Computed values

the Ta6W(21-31) surface (#148) was studied in r²SCAN+rVV10, where its specific surface energy equals 2.99 J/m².